Simulation summary

PBEsol + Landauer transport gives B-decorated Σ5 (310)[001] symmetric tilt GB in face-centred cubic Cu (interstitial site, solute coverage 1.24 atoms/nm²) (remark: the same calculation in r2SCAN missed its lab check on pure metals' clean boundaries; may not be converged) a specific resistance added to the clean boundary's of 0.018 fΩ m², a specific resistance of 0.169 fΩ m², a mean electron reflection probability of 16.3 % and a Landauer conductance per area of 0.9610 ×10¹⁵ S/m².

LAK + Landauer transport predicts that the H interstitial at the Σ9 (221)[1-10] symmetric tilt GB of RuAl (CsCl structure) (number of solute atoms per unit GB area = 1.25 nm⁻²) (remark: the same calculation in r2SCAN missed its lab check on pure metals' clean boundaries; may not be converged) has a specific resistance added to the clean boundary's of 0.038 fΩ m², a specific resistance of 0.939 fΩ m², a mean electron reflection probability of 56.4 % and a Landauer conductance per area of 0.6004 ×10¹⁵ S/m².

LAK + Landauer transport gives Ni at the (11-22)[1-100] symmetric tilt boundary in hexagonal close-packed Ru (substitutional (Ru replaced), solute loading 1.06 atoms per nm²) (remark: the same calculation in r2SCAN missed its lab check on pure metals' clean boundaries; may not be converged) a specific resistance added to the clean boundary's of 0.034 fΩ m², a specific resistance of 0.427 fΩ m², a mean electron reflection probability of 41.9 % and a Landauer conductance per area of 0.9799 ×10¹⁵ S/m².

PBEsol + Landauer transport predicts that F at the Σ11 (113)[1-10] STGB in fcc Ir (substitutional (Ir replaced), solute loading 1.17 atoms per nm²) (remark: the same calculation in r2SCAN missed its lab check on pure metals' clean boundaries) has a specific resistance added to the clean boundary's of 0.078 fΩ m², a specific resistance of 0.359 fΩ m², a mean electron reflection probability of 42.4 % and a Landauer conductance per area of 1.181 ×10¹⁵ S/m².

LAK + Landauer transport predicts that B substitutionals on Si sites at the (011) TB in C54 TiSi2 (0.88 solute atoms per nm², axes named a < b < c) (remark: the same calculation in r2SCAN missed its lab check on pure metals' clean boundaries; may not be converged) has a specific resistance added to the clean boundary's of -0.014 fΩ m², a specific resistance of 0.800 fΩ m², a mean electron reflection probability of 33.0 % and a Landauer conductance per area of 0.4123 ×10¹⁵ S/m².

PBEsol + Landauer transport predicts that interstitial B at the (101) twin boundary in MnP-type NiSi (0.99 solute atoms per nm²) (remark: the same calculation in r2SCAN missed its lab check on pure metals' clean boundaries; a lower structure may exist; may not be converged) has a specific resistance added to the clean boundary's of -0.2 fΩ m², a specific resistance of 1.40 fΩ m², a mean electron reflection probability of 47.0 % and a Landauer conductance per area of 0.3349 ×10¹⁵ S/m².

r2SCAN + Landauer transport predicts that bcc Mo Σ17 (1 -5 5)/(-7 -1 1) asymmetric grain boundary (61.9°) with interstitial O (rank 1 among 60 sites, lowest MLIP energy first, solute density 0.71 nm⁻²) (remark: this method missed its lab check on pure metals' clean boundaries; the solute changed the boundary's structure) has a specific resistance added to the clean boundary's of 0.093 fΩ m², a specific resistance of 1.04 fΩ m², a mean electron reflection probability (incident from the (1 -5 5) grain) of 54.4 %, a mean electron reflection probability (incident from the (-7 -1 1) grain) of 56.9 % and a Landauer conductance per area of 0.5330 ×10¹⁵ S/m².

LAK + Landauer transport predicts that substitutional Si on Co sites at the Σ11 (113)[1-10] STGB in fluorite CoSi2 (number of solute atoms per unit GB area = 2.13 nm⁻²) (remark: the same calculation in r2SCAN missed its lab check on pure metals' clean boundaries; the solute hardly binds there; the solute's site lies off the boundary plane; may not be converged) has a specific resistance added to the clean boundary's of 0.050 fΩ m², a specific resistance of 2.11 fΩ m², a mean electron reflection probability of 62.7 % and a Landauer conductance per area of 0.2971 ×10¹⁵ S/m².

PBEsol + Landauer transport gives F at the Σ3(112)[1-10] symmetric tilt GB in fcc Rh (substitutional (Rh replaced), solute loading 2.83 atoms per nm²) (remark: the same calculation in r2SCAN missed its lab check on pure metals' clean boundaries; may not be converged) a specific resistance added to the clean boundary's of 0.113 fΩ m², a specific resistance of 0.498 fΩ m², a mean electron reflection probability of 53.4 % and a Landauer conductance per area of 1.072 ×10¹⁵ S/m².

LAK + Landauer transport predicts that interstitial N at the Σ11 (113)[1-10] symmetric tilt grain boundary in L12 Al3Sc (number of solute atoms per unit GB area = 0.9 nm⁻²) (remark: the same calculation in r2SCAN missed its lab check on pure metals' clean boundaries; may not be converged) has a specific resistance added to the clean boundary's of 0.13 fΩ m², a specific resistance of 1.91 fΩ m², a mean electron reflection probability of 52.1 % and a Landauer conductance per area of 0.2733 ×10¹⁵ S/m².

PBEsol + Landauer transport gives interstitial B at the Σ9 (221)[1-10] symmetric tilt grain boundary in CsCl-type NiAl (4.06 solute atoms per nm²) (remark: the same calculation in r2SCAN missed its lab check on pure metals' clean boundaries; a lower structure may exist; the solute changed the boundary's structure; may not be converged) a specific resistance added to the clean boundary's of 0.3 fΩ m², a specific resistance of 1.36 fΩ m², a mean electron reflection probability of 59.2 % and a Landauer conductance per area of 0.4338 ×10¹⁵ S/m².

LAK + Landauer transport predicts that substitutional Mg on the Mo site at the (112)[1-10] symmetric tilt grain boundary of C11b MoSi2 (number of solute atoms per unit GB area = 2.44 nm⁻²) (remark: the same calculation in r2SCAN missed its lab check on pure metals' clean boundaries; may not be converged; sensitive to the cell, as the crystal has few channels) has a specific resistance added to the clean boundary's of -3.9 fΩ m², a specific resistance of 12.5 fΩ m², a mean electron reflection probability of 59.3 % and a Landauer conductance per area of 0.04743 ×10¹⁵ S/m².

LAK + Landauer transport gives Ti substituting for Cu at the (211) twin boundary in θ-CuAl2 (2.71 solute atoms per nm²) (remark: the same calculation in r2SCAN missed its lab check on pure metals' clean boundaries; may include another fault beside the boundary; a lower, rearranged form isn't counted; the solute changed the boundary's structure; may not be converged) a specific resistance added to the clean boundary's of 0.209 fΩ m², a specific resistance of 1.16 fΩ m², a mean electron reflection probability of 51.9 % and a Landauer conductance per area of 0.4487 ×10¹⁵ S/m².

PBEsol + Landauer transport predicts that Ti at the Σ11 (113)[1-10] STGB in fcc Al (substitutional (Al replaced), solute loading 2.52 atoms per nm²) (remark: the same calculation in r2SCAN missed its lab check on pure metals' clean boundaries; may not be converged) has a specific resistance added to the clean boundary's of 0.258 fΩ m², a specific resistance of 0.548 fΩ m², a mean electron reflection probability of 45.4 % and a Landauer conductance per area of 0.8276 ×10¹⁵ S/m².